GGA-PBE gives Mg6BiSb3 (Cm) a volume per atom of 26.9 A^3/atom.